compound  symmetry  system  theory  remark  result
Cs2O  R-3m  (11-20) surface, 4.3 Å film  HSE06@PBE  -  VBM depth below vacuum 3.15 eV
SnBiSbSe4  R3m  two-dimensional crystal, 2L  DFT (LDA)  doubtful  conduction band minimum below the vacuum level 5.22 eV
PbSb2Te4  -  Al substituting for Pb in a sheet, 1 in 4  SevenNet-0 (machine-learned potential)  -  energy of substitution 0.15 eV
aluminum arsenide (AlAs)  -  (001) thin film, thickness of about 8 Å, with substitution of the outermost Al by In  DFT-PBEsol  -  vacuum work function 4.39 eV